DFT results

Q: What does PBE0@PBE give for Pb2SnHfO6 [P4/mmm]?
A: The calculated electronic band gap is 4.32 eV.

Task: estimate the CHGNet 0.3.0 (machine-learned potential) result for SnWO5 [Pmm2].
Answer: lowest zone-centre optic mode frequency (negative when imaginary) -143.5 cm-1

Task: estimate the r²SCAN+D3(BJ) result for TaNb3S7Te [Cm].
Answer: ⟨d_NN⟩ (Nb site, 6-fold coordination) 2.529 angstrom

Task: estimate the DFT-PBE result for hexagonal TiSiC2 [P63mc, hexagonal] (under uniaxial strain of -4.5% in the [1-100] direction) (remark: without LO-TO splitting).
Answer: highest Γ-point phonon frequency 793 cm-1

Q: What does DFT-PBEsol give for tetragonal Hf4SnGeSi2O16 [P-4m2, tetragonal]?
A: The lattice parameter a is 6.643 angstrom, the unit-cell parameter c is 6.240 angstrom, the ρ is 7.340 g/cm³, the average nearest-neighbor distance ⟨d_NN⟩ is 1.796 angstrom, the shortest center-to-vertex distance in the O coordination polyhedron is 1.643 angstrom and the longest O bond length in the first coordination shell is 2.381 angstrom.

Task: estimate the DFT-PBEsol result for CdMn4S5 [R-3m] (+0.75% biaxial strain in the (0001) plane).
Answer: calculated electronic band gap 0.00 eV

Task: estimate the PET-OMat-S+D3(BJ) (machine-learned potential) result for trigonal In4Te2SeS [P3m1, trigonal].
Answer: lowest zone-centre optic mode frequency (negative when imaginary) 17.14 cm-1

Task: estimate the MACE-MPA-0 (machine-learned potential) result for Sr2BiFeO6 [Fm-3m] (remark: not the ground state).
Answer: G_H 69.04 GPa, E_VRH 178.9 GPa, C11 242.1 GPa, C12 97.78 GPa, C44 67.03 GPa and Poisson's ratio (Voigt–Reuss–Hill average) 0.296

Task: estimate the PET-MAD-S 1.6 (machine-learned potential) result for SrCaPCl [Pmmm] (on the lattice of SrCaPBr) (remark: without LO-TO splitting).
Answer: highest Γ-point phonon frequency 240 cm-1

Task: estimate the DFT-PBE result for rhombohedral KLiTa2O6 [R3, rhombohedral] (under an applied pressure of 9 GPa).
Answer: hole effective mass m_h* harmonically averaged over directions 2.208 m0

Task: estimate the SevenNet-0+D3(BJ) (machine-learned potential) result for orthorhombic AgInAsCl [I212121, orthorhombic] ((001) plane strained biaxially by -1%) (remark: doubtful: it relaxed to a cell whose proportions differ from the given one's by over 8%).
Answer: strain energy per atom 0.799 meV per atom and direction-averaged in-plane stress σ_ip (positive for tension) -0.436 GPa

Task: estimate the optB88-vdW result for monoclinic Re3MoS4Se4 [Pm, monoclinic].
Answer: D(E) averaged from about 0.4 eV below to about 0.4 eV above E_F 0.378 states/eV per atom